First-principles data

- alpha-quartz O2Si (P3221), Sn substituting for Si adjacent to F substituting for O (Sn_Si–F_O), most stable geometry for each charge state: DD-r²SCAN (remark: the supercell may bias an open shell's anisotropy; not checked against measurements) algebraically smallest eigenvalue of P_ij, the elastic dipole tensor, in the 0 charge state (positive if the crystal expands) 3.2 eV, P_2 (q = 0), elastic dipole tensor eigenvalue with P_1 ≤ P_2 ≤ P_3 (positive for expansion) 8.2 eV, elastic dipole tensor, max. principal value (q = 0, > 0 for expansion) 10.2 eV
- InAlP2 (P-4m2), Hf on In's site: HSE06 (remark: a further charge may be stable; this method missed its lab check) maximum stable charge state 1 e, lowest stable charge state 0.00 e
- Si3N4(0001) (β phase, clean surface), band of the N-C stretch of CH2 bonded to C and N (mixed with the N-C stretch of CH3 bonded to N; the highest in wavenumber of 4 such; one mode per cell) at the reacting site after the step Hf(NEtMe)4 → Hf(NEtMe)3* + NEtMe*, supercell cross-section 1.5 nm²: PBEsol (remark: such values missed their lab check in r2SCAN+rVV10; the product may have lower forms) harmonic frequency 1193 1/cm
- Si_Ru substitutional defect in amorphous Ru72B28, site average: r²SCAN (remark: not checked against measurements; a learned potential made the glass) energy of substitution with Si and Ru chemical potentials taken from the bulk elements -0.88 eV
- near-interface Si dangling bond with three Si back-bonds at HfO2/Si(001), 0.7 Å into the Si from interface 2, the lower (001) face of Si against HfO2, total charge 0, reaction: Si-H + NH3 → Si-NH2 + H2: HISS + transition-state theory with a kT/h prefactor (remark: one path at one site in one model; an end point may not be fully relaxed; more than one step, with one saddle converged; not checked against measurements) common logarithm of the forward rate coefficient in s⁻¹, with zero-point correction, at 125 °C -1.5, common logarithm of the forward rate coefficient in s⁻¹, with zero-point correction, at 400 °C 4.6
- the reaction SiH3N(CH3)2* → SiH2N(CH3)2* + H* on Si-terminated TaSi2(10-12) precovered with 7.9 CH3O per nm², 1.53 nm² cell: RPBE//rev-vdW-DF2 (remark: the layer has a lower arrangement that the search missed; the surface itself rearranges; counts from the reactant's rearranged layer; the top may be too high, as its layer is in a higher form than the reactant's; the search may have missed a lower arrangement of the layer; may include a further rebuilding of the surface; it binds differently on the clean surface) E_TS(covered) − E_TS(clean), both relative to the gas phase 3.33 eV
- InAs (F-43m) with Ca on 3.12% of the In sites (5.6×10²⁰ cm⁻³), periodic array of neutral dopants, at the undoped r2SCAN+rVV10 lattice, no spin-orbit coupling: r²SCAN (remark: the same calculation in HSE06 missed its lab check) rigid-band blue shift of the absorption edge of the undoped host at the same hole density 0.396 eV, Drude effective mass for an equal density of holes in the rigid bands of the undoped host 0.473 m_0, bare plasma frequency ω_p of the pristine host under rigid-band p-type doping to the same carrier density 1.27 eV
- a 6-layer stack of WS2 in AbA BcB AbA CaC AbA BcB stacking, sites lettered from the bottom, anions in capitals: r²SCAN+rVV10 (remark: not checked against measurements) E_v(Γ) vs. top-surface vacuum level -5.357 eV, layer 1 contribution to the VBM (layers counted from the bottom) 7 %, layer 2 contribution to the VBM (layers counted from the bottom) 29 %, layer 3 contribution to the VBM (layers counted from the bottom) 32 %, layer 4 contribution to the VBM (layers counted from the bottom) 19 %, layer 5 contribution to the VBM (layers counted from the bottom) 11 %
- surface step BH2OC(CH3)(CHC(CH3)(O))* → BHOC(CH3)(CHC(CH3)(O))* + H* on the Ir(211) surface: optB88-vdW//rev-vdW-DF2 (remark: not checked against measurements; a bond is so stretched that an adsorbate may be little more than its pieces; a lower, chelated state may have been missed) reaction energy relative to isolated adsorbed species, without coadsorbate interactions -0.58 eV
- AlN, Zr substituting for Al (Zr_Al), defect charge -1, spin moment 2 μ_B, concentration 1·10²⁰ cm⁻³, neglecting scattering by free electrons and holes: r²SCAN + T-matrix and Boltzmann transport (remark: this method missed its lab check on dopants that give free carriers; the defect's scattering is probably a little low; leaves out scattering by the defect's spin or reorientation) κ_lat perpendicular to c at 300 K 115 W/m-K, lattice contribution to the thermal conductivity in the c direction at 300 K 115 W/m-K
- Al3Ta (I4/mmm), TiAl3-type (D022) structure, pulled in tension along [001] under a constant hydrostatic tension of 2 GPa, other stresses allowed to relax, stress and strain zeroed at the hydrostatic state: r²SCAN bond distance r_Ta–Al (bond with the largest elongation, ε_tensile = 12.5%) 3.064 Å
- reaction Cu(P(CH3)3)(Cp)* → Cu(P(CH3)3)* + (Cp)* on Al-terminated θ-CuAl2(001) precovered with 21.9 Cu per nm², cell cross-section 1.83 nm^2: harmonic transition-state theory on RPBE//rev-vdW-DF2 (remark: an adsorbate's ring lies on the surface, and has nearly left its metal; it may split as it lands; the layer has a lower arrangement that the search missed; the saddle has no imaginary mode on a rigid slab; the layer is metastable; may be too fast, as any rise to the separated fragments isn't counted) base-10 logarithm of the forward reaction rate constant in s⁻¹ at 200 °C 12.1, base-10 logarithm of the forward reaction rate constant in s⁻¹ at 300 °C 12.1, base-10 logarithm of the forward reaction rate constant in s⁻¹ at 400 °C 12.2